{"compound": "monoclinic NaHTe", "space_group": "P21/m, monoclinic", "method": "optB88-vdW", "average volume per atom [Å³ per atom]": 23.8}
{"compound": "monoclinic Zr2Te3SeCl4", "space_group": "Cm, monoclinic", "system": "+1.5% shear, axes [100] and [010]", "method": "GLLB-SC", "calculated minimum direct energy gap [eV]": 1.888}